Computed values

displacement of H2O from [Co(NH3)(H2O)5]³⁺ by NH3 to form [Co(NH3)2(H2O)4]³⁺ in aqueous solution; ωB97M-V/C-PCM//B3LYP-D4 with no outer waters (remark: the same calculation in ωB97M-V/SMD missed its lab check); log K for binding at 25 °C: 12.4
the aqueous equilibrium [Ni(H2O)6]²⁺ + C4H13N3 ⇌ [Ni(C4H13N3)(H2O)3]²⁺ + 3 H2O, ligand, in any protonation state: diethylenetriamine; ωB97M-V/C-PCM//B3LYP-D4 with no outer waters (remark: the same calculation in ωB97M-V/SMD missed its lab check); log K for binding at 25 °C: 24.1
the aqueous equilibrium [Ga(H2O)6]³⁺ + C4H4O5²⁻ ⇌ [Ga(C4H4O5)(H2O)3]⁺ + 3 H2O, ligand, in any protonation state: L-malate; ωB97M-V/SMD//B3LYP-D4 with no outer waters (remark: this method missed its lab check; the method's mean absolute error on like measurements is 8.1 log units); log K for binding at 25 °C: 24.2; standard Gibbs free energy of reaction at 25 °C: -138.1 kJ mol⁻¹
complexation equilibrium [Cd(H2O)7]²⁺ + SO4²⁻ ⇌ [Cd(SO4)(H2O)5] + 2 H2O in water, ligand, in any protonation state: sulfate; ωB97M-V/SMD//B3LYP-D4 with 12 explicit outer waters (remark: this method missed its lab check; the method's mean absolute error on like measurements is 1.8 log units); log K for binding at 25 °C: 3.7; standard Gibbs free energy of reaction at 25 °C: -21.2 kJ mol⁻¹
complex formation step ZrCl2(H2O)6²⁺ + Cl⁻ ⇄ ZrCl3(H2O)4⁺ + 2 H2O in aqueous medium; ωB97M-V/SMD//B3LYP-D4 with 12 explicit outer waters (remark: this method missed its lab check; the method's mean absolute error on like measurements is 1.8 log units); log K for binding at 25 °C: -1.5; standard Gibbs free energy of reaction at 25 °C: 8.7 kJ mol⁻¹
[Cu(NH3)(H2O)2]⁺(aq) + NH3(aq) ⇌ [Cu(NH3)2]⁺(aq) + 2 H2O; ωB97M-V/C-PCM//B3LYP-D4 with no outer waters (remark: the same calculation in ωB97M-V/SMD missed its lab check); log K for binding at 25 °C: 7.4
displacement of one H2O from aqueous [Ga(H2O)6]³⁺ by SO3²⁻ to form [Ga(SO3)(H2O)5]⁺, ligand, in any protonation state: sulfite; PBE0-D3(BJ)/SMD//B3LYP-D4 with 12 explicit outer waters (remark: the same calculation in ωB97M-V/SMD missed its lab check; the method's mean absolute error on like measurements is 2.2 log units); log K for binding at 25 °C: 10.6
the aqueous equilibrium [Cu(H2O)4]⁺ + C2H3N3 ⇌ [Cu(C2H3N3)(H2O)2]⁺ + 2 H2O, ligand, in any protonation state: 1,2,4-triazole; PBE0-D3(BJ)/SMD//B3LYP-D4 with 12 explicit outer waters (remark: the same calculation in ωB97M-V/SMD missed its lab check; the method's mean absolute error on like measurements is 2.2 log units; a structure keeps a stray imaginary mode); log K for binding at 25 °C: 4.1
the aqueous equilibrium [Ga(H2O)6]³⁺ + C3H4N2 ⇌ [Ga(C3H4N2)(H2O)5]³⁺ + H2O, ligand, in any protonation state: pyrazole; ωB97M-V/C-PCM//B3LYP-D4 with no outer waters (remark: the same calculation in ωB97M-V/SMD missed its lab check); log K for binding at 25 °C: 6.3
the aqueous equilibrium [Mg(H2O)6]²⁺ + C4H4O6²⁻ ⇌ [Mg(C4H4O6)(H2O)5] + H2O, ligand, in any protonation state: L-tartrate; r2SCAN-D4/SMD//B3LYP-D4 with 12 explicit outer waters (remark: the same calculation in ωB97M-V/SMD missed its lab check; the method's mean absolute error on like measurements is 1.9 log units); log K for binding at 25 °C: 6.0
displacement of H2O from [Co(NH3)4(H2O)2]³⁺ by NH3 to form [Co(NH3)5(H2O)]³⁺ in aqueous solution; PBE0-D3(BJ)/SMD//B3LYP-D4 with 12 explicit outer waters (remark: the same calculation in ωB97M-V/SMD missed its lab check; the method's mean absolute error on like measurements is 2.2 log units); log K for binding at 25 °C: 4.8
[Co(H2O)6]²⁺ + SO4²⁻ = [Co(SO4)(H2O)5] + H2O (aqueous), ligand, in any protonation state: sulfate; PBE0-D3(BJ)/SMD//B3LYP-D4 with no outer waters (remark: the same calculation in ωB97M-V/SMD missed its lab check; the method's mean absolute error on like measurements is 8.8 log units); log K for binding at 25 °C: 11.0
[Ag(H2O)5]⁺(aq) + C6H5N3(aq) ⇌ [Ag(C6H5N3)(H2O)3]⁺(aq) + 2 H2O, ligand, in any protonation state: benzotriazole; ωB97M-V/C-PCM//B3LYP-D4 with no outer waters (remark: the same calculation in ωB97M-V/SMD missed its lab check; a structure keeps a stray imaginary mode); log K for binding at 25 °C: -2.1
formation of [Al(C6H13NO4)(OH)(H2O)4]²⁺ from [Al(H2O)6]³⁺ and C6H12NO4⁻ in aqueous solution with release of H2O, ligand, in any protonation state: bicinate; r2SCAN-D4/SMD//B3LYP-D4 with 12 explicit outer waters (remark: the same calculation in ωB97M-V/SMD missed its lab check; the method's mean absolute error on like measurements is 1.9 log units); log K for binding at 25 °C: 11.1
the aqueous equilibrium [CoF3(H2O)3]⁻ + F⁻ ⇌ [CoF4(H2O)2]²⁻ + H2O; ωB97M-V/SMD//B3LYP-D4 with 12 explicit outer waters (remark: this method missed its lab check; the method's mean absolute error on like measurements is 1.8 log units); log K for binding at 25 °C: -6.7; standard Gibbs free energy of reaction at 25 °C: 38.0 kJ mol⁻¹
aqueous-phase ligand substitution [HfF3(H2O)5]⁺ + F⁻ → [HfF4(H2O)2] + 3 H2O; ωB97M-V/C-PCM//B3LYP-D4 with no outer waters (remark: the same calculation in ωB97M-V/SMD missed its lab check; a structure keeps a stray imaginary mode); log K for binding at 25 °C: 25.0
aqueous equilibrium [Ag(NH3)3]⁺ + NH3 ⇌ [Ag(NH3)4]⁺; ωB97M-V/C-PCM//B3LYP-D4 with no outer waters (remark: the same calculation in ωB97M-V/SMD missed its lab check); log K for binding at 25 °C: -0.8
binding equilibrium C6H5O7³⁻ + [Cu(H2O)6]²⁺ ⇄ [Cu(C6H5O7)(H2O)3]⁻ + 3 H2O (aqueous), ligand, in any protonation state: citrate; ωB97M-V/SMD//B3LYP-D4 with 12 explicit outer waters (remark: this method missed its lab check; the method's mean absolute error on like measurements is 1.8 log units); log K for binding at 25 °C: 13.0; standard Gibbs free energy of reaction at 25 °C: -74.2 kJ mol⁻¹
displacement of H2O from [Ga(H2O)6]³⁺ by NH3 to form [Ga(NH3)(H2O)5]³⁺ in aqueous solution; LC-ωPBE-D3(BJ)/SMD//B3LYP-D4 with no outer waters (remark: the same calculation in ωB97M-V/SMD missed its lab check; the method's mean absolute error on like measurements is 8.8 log units); log K for binding at 25 °C: 8.6
aqueous-phase ligand substitution [Pt(H2O)4]²⁺ + C2H4NO2⁻ → [Pt(C2H4NO2)(H2O)2]⁺ + 2 H2O, ligand, in any protonation state: glycinate; DLPNO-CCSD(T)/CBS//B3LYP-D4 plus ωB97M-V/SMD solvation with no outer waters (remark: the same calculation in ωB97M-V/SMD missed its lab check; the method's mean absolute error on like measurements is 9.5 log units); log K for binding at 25 °C: 34.0
aqueous equilibrium [Cu(H2O)6]²⁺ + P2O7⁴⁻ ⇌ [Cu(P2O7)(H2O)3]²⁻ + 3 H2O, ligand, in any protonation state: pyrophosphate; r2SCAN-D4/SMD//B3LYP-D4 with 12 explicit outer waters (remark: the same calculation in ωB97M-V/SMD missed its lab check; the method's mean absolute error on like measurements is 1.9 log units); log K for binding at 25 °C: 16.2
the aqueous equilibrium [Fe(H2O)6]³⁺ + C2H3N3 ⇌ [Fe(C2H3N3)(H2O)5]³⁺ + H2O, ligand, in any protonation state: 1,2,4-triazole; ωB97M-V/SMD//B3LYP-D4 with 12 explicit outer waters (remark: this method missed its lab check; the method's mean absolute error on like measurements is 1.8 log units); log K for binding at 25 °C: -0.1; standard Gibbs free energy of reaction at 25 °C: 0.8 kJ mol⁻¹
reaction [Ru(H2O)6]³⁺ + C6H12NO4⁻ ⇌ [Ru(C6H12NO4)(H2O)2]²⁺ + 4 H2O in aqueous solution, ligand, in any protonation state: bicinate; LC-ωPBE-D3(BJ)/SMD//B3LYP-D4 with no outer waters (remark: the same calculation in ωB97M-V/SMD missed its lab check; the method's mean absolute error on like measurements is 8.8 log units); log K for binding at 25 °C: 34.1
the aqueous equilibrium [In(C2H8N2)(H2O)4]³⁺ + C2H8N2 ⇌ [In(C2H8N2)2(H2O)2]³⁺ + 2 H2O, ligand, in any protonation state: ethylenediamine; PBE0-D3(BJ)/SMD//B3LYP-D4 with 12 explicit outer waters (remark: the same calculation in ωB97M-V/SMD missed its lab check; the method's mean absolute error on like measurements is 2.2 log units; a structure keeps a stray imaginary mode); log K for binding at 25 °C: 11.5
the aqueous equilibrium [Ni(H2O)6]²⁺ + C5HF6O2⁻ ⇌ [Ni(C5HF6O2)(H2O)4]⁺ + 2 H2O, ligand, in any protonation state: hexafluoroacetylacetonate; ωB97M-V/C-PCM//B3LYP-D4 with no outer waters (remark: the same calculation in ωB97M-V/SMD missed its lab check); log K for binding at 25 °C: 11.3
aqueous-phase ligand substitution [Ca(H2O)9]²⁺ + NO3⁻ → [Ca(NO3)(H2O)6]⁺ + 3 H2O, ligand, in any protonation state: nitrate; PBE0-D3(BJ)/SMD//B3LYP-D4 with no outer waters (remark: the same calculation in ωB97M-V/SMD missed its lab check; the method's mean absolute error on like measurements is 8.8 log units); log K for binding at 25 °C: 6.3
the aqueous equilibrium [Zn(H2O)6]²⁺ + C3H3N2⁻ ⇌ [Zn(C3H4N2)(OH)(H2O)3]⁺ + 2 H2O, ligand, in any protonation state: imidazole; r2SCAN-D4/SMD//B3LYP-D4 with 12 explicit outer waters (remark: the same calculation in ωB97M-V/SMD missed its lab check; the method's mean absolute error on like measurements is 1.9 log units); log K for binding at 25 °C: 12.4
stepwise complex formation reaction [CeF2(H2O)6]²⁺ + F⁻ ⇌ [CeF3(H2O)5]⁺ + H2O in aqueous medium; PBE0-D3(BJ)/SMD//B3LYP-D4 with no outer waters (remark: the same calculation in ωB97M-V/SMD missed its lab check; the method's mean absolute error on like measurements is 8.8 log units); log K for binding at 25 °C: 21.7
complexation equilibrium [Sr(H2O)9]²⁺ + SO4²⁻ ⇌ [Sr(SO4)(H2O)7] + 2 H2O in water, ligand, in any protonation state: sulfate; PBE0-D3(BJ)/SMD//B3LYP-D4 with 12 explicit outer waters (remark: the same calculation in ωB97M-V/SMD missed its lab check; the method's mean absolute error on like measurements is 2.2 log units); log K for binding at 25 °C: 2.2
formation of [Co(HO2)(H2O)5]²⁺ from [Co(H2O)6]³⁺ and HO2⁻ in aqueous solution with release of H2O, ligand, in any protonation state: peroxide; ωB97M-V/SMD//B3LYP-D4 with 12 explicit outer waters (remark: this method missed its lab check; the method's mean absolute error on like measurements is 1.8 log units; a ligand is largely a radical, so the oxidation state is only formal); log K for binding at 25 °C: 17.9; standard Gibbs free energy of reaction at 25 °C: -102.0 kJ mol⁻¹
formation of [In(C2F3O2)(H2O)5]²⁺ from [In(H2O)6]³⁺ and C2F3O2⁻ in aqueous solution with release of H2O, ligand, in any protonation state: trifluoroacetate; ωB97M-V/SMD//B3LYP-D4 with 12 explicit outer waters plus a DLPNO-CCSD(T) correction found without them (remark: the same calculation in ωB97M-V/SMD missed its lab check; the method's mean absolute error on like measurements is 2.3 log units); log K for binding at 25 °C: 2.6
[InCl5(H2O)]2- + Cl- = [InCl6]3- + H2O (aqueous); LC-ωPBE-D3(BJ)/SMD//B3LYP-D4 with no outer waters (remark: the same calculation in ωB97M-V/SMD missed its lab check; the method's mean absolute error on like measurements is 8.8 log units); log K for binding at 25 °C: -1.5